DFT results

## Sr2NbN3 in C2/c, interstitial H, in the growth that favours it most
r²SCAN with HSE06 band edges results
E_form at the VBM (q = +1): -1.15 eV
E_form at the VBM (q = -1): 3.36 eV

## MgP4 (magnesium tetraphosphide) in P21/c, (001) face, terminated by a half-occupied layer of P over 2 P, from the bulk band edges
DFT-HSE06 results
E_vac − E_CBM: 4.5 eV

## In2Ba3P4 in C2/c, (101) face, terminated by In over P, from the bulk band edges
DFT-HSE06 results
E_vac − E_CBM: 2.0 eV

## Al2AuTi3 in Cmmm, (131) face, terminated by Al2AuTi3 over Al2AuTi3
DFT-r2SCAN results
surface energy per unit area: 1.7 J m⁻²

## HfZrO4 (HZO) in Pc, O-O pair (O_i–O_i), an ordered alloy
DFT-r2SCAN results
metastable (3+/2+) charge transition level above the VBM: -0.15 eV
metastable (2+/1+) charge transition level above the VBM: 0.11 eV
metastable (1+/0) charge transition level above the VBM: 0.35 eV
metastable acceptor ionization energy (0/1−): 1.79 eV
metastable (1−/2−) charge transition level above the VBM: 0.99 eV
metastable (2−/3−) charge transition level above the VBM: 1.62 eV

## SnIn2ZnP4 in I-42m, Zn-site vacancy (V_Zn)
DD-RSH-CAM results
remark: further charges may be stable
(2+/0) charge transition level above the VBM: 0.61 eV
(2+/0) charge transition level below the CBM: 0.91 eV
(0/2−) charge transition level above the VBM: 0.68 eV
(0/2−) charge transition level below the CBM: 0.84 eV

## Sb2O3 (antimony trioxide) in Pccn, (110) face, terminated by Sb over O, from the bulk band edges
DFT-HSE06 results
VBM depth below vacuum: 5.6 eV

## TiSr2O3F2 in P4/nmm, O on the F site (O_F), site 2c at 0.25 0.25 0.56, in the growth that favours it most
r²SCAN with HSE06 band edges results
remark: further charges may be stable
E_form at the VBM (q = 0): 0.90 eV
E_form at the VBM (q = -1): 1.82 eV

## burpalite (ZrCaNa2Si2O7F2), Na-site vacancy (V_Na), site 4e at 0.11 0.07 0.12, in the growth that favours it most
r²SCAN with HSE06 band edges results
remark: further charges may be stable
defect formation energy with E_F halfway between the VBM and CBM: 0.78 eV

## diamond cubic silicon, Ga-Zn pair (Ga_Si–Zn_Si)
DFT-r2SCAN results
E_b for Ga_Si^{1-} + Zn_Si^{1+} → (Ga_Si-Zn_Si)^{0} (positive = bound): 0.88 eV
E_b for Ga_Si^{1-} + Zn_Si^{0} → (Ga_Si-Zn_Si)^{1-} (positive = bound): 0.69 eV

## CuBaSi in P4/nmm
r²SCAN+rVV10 results
single-layer strain on separation from the parent crystal: 0.2 %
bulk layer spacing d: 9.62 Å
shortest distance between atoms in adjacent layers: 5.13 Å

## AlYTeO6 in P-31c, Al-site vacancy (V_Al)
r²SCAN with HSE06 band edges results
zero-phonon line (ZPL) for electron capture at q = -2: 3.04 eV
relaxation energy for electron capture in charge state -2: 1.45 eV
mean phonon energy ħω for electron capture at q = -2: 56 meV
lower bound on the HR factor for electron capture at charge -2: 26.1
classical barrier height E_b for radiationless electron capture at defect charge -2: 0.43 eV
emission peak energy for radiative electron capture in charge state -2: 1.59 eV

## CuBaAs in P63/mmc, (10-12) face, terminated by CuAs over 2 Ba
r²SCAN+rVV10 results
mean tensile surface stress (τ_11 + τ_22)/2: 0.3 N/m

## Pt2Mo-type MoNi2 in Immm, (001) surface, ending in Ni over Mo
DFT-r2SCAN results
WF: 5.2 eV

## IrF3 (iridium trifluoride) in R-3c, excess electron self-trapped as a small polaron
DFT-r2SCAN results
self-trapping energy: 0.17 eV
level position below the CBM: 0.72 eV
lattice deformation energy: 0.55 eV

## NdZnSn in P63/mmc, (10-14) surface, ending in Zn over Sn, Sn, Zn and 4 Nd
DFT-r2SCAN results
surface energy per unit area: 1.0 J m⁻²